Calculated properties

Crystal	Functional	Work of separation (WoS) [J m-2]	Minimum distance across the interface d_min [angstrom]	Contact potential across the interface [eV]
Sn(100) on a Pt5Se4(001) substrate	r2SCAN+rVV10	1.19	2.75	-1.38